Calculated properties

Calculations on Mg2Mo2TiZrC2 (P3m1) ((1,1) superlattice) with LDA (remark: doubtful: it includes the strain energy of another functional's geometry) yield a heat of formation of -0.28 eV atom⁻¹.
Calculations on TaMoRh2 (P4/mmm) (2 + 2 superlattice) with SevenNet-l3i5 (machine-learned potential) yield a heat of formation of -0.29 eV atom⁻¹.
Calculations on Co2Ta (Fd-3m) with AM05 (remark: doubtful: it includes the strain energy of another functional's geometry) yield a heat of formation of -0.30 eV atom⁻¹.
With GGA-PBEsol, we obtain for Au2SrBaSi2 (P-6m2) ((4,4) superlattice) a heat of formation of -0.64 eV atom⁻¹.